## amorphous InGaZnO4 of low density (5.24 g/cm³), In atom (bonded to 4 O and 1 H; to 5 O without the defect; 1.78 Å from the defect) at an O vacancy holding one H (charge -1; as H on metal; the missing O was bonded to 1 Ga and 2 Zn; nearest metals Zn at 1.3 Å, Zn at 1.6 Å, Ga at 1.7 Å, In at 3.1 Å and Zn at 3.5 Å)
DFT (r2SCAN) results
remark: such values missed their lab check, which had only other elements; a learned potential made the glass; metals trap two of the electrons, and in HSE06 such forms are almost never as stable as charge +1; the sign means little, as η is near 1
¹¹⁵In NQCC (C_Q): 207 MHz
electric-field-gradient (EFG) asymmetry η: 0.95